Computed values

| Formula | Space group | System | Method | Remark | Axial ¹⁸⁹Os hyperfine coupling b (A∥ = a + 2b) [MHz] |
|---|---|---|---|---|---|
| rutile germanium oxide | P42/mnm | Os atom occupying a Ge lattice site (OsGe), charge +1, spin 3/2, about D2h symmetry, nucleus: Os with 6 O at 1.93 to 1.94 Å, part of the defect and with the most spin | DD-PBE0 on HSE06 geometries | transition-metal guests' couplings missed their lab check; the ground state is unsure; the orbital term is left out, and may be large; the isotropic part lacks core polarization | 3.09 |